DFT results

When polar orthorhombic (Pca21) Hf0.5Zr0.5O2 with Gd on 6.25% of the cation sites and compensating vacancies on 1.56% of the O sites ((111) film at 0% biaxial strain, one quasi-random Hf15Zr15Gd2O63 cell) is calculated with r2SCAN+rVV10, the average Born effective charge of Gd is 4.03 e, the average Born effective charge of Hf is 5.22 e, the average Born effective charge of Zr is 5.29 e and the average Born effective charge of O is -2.63 e.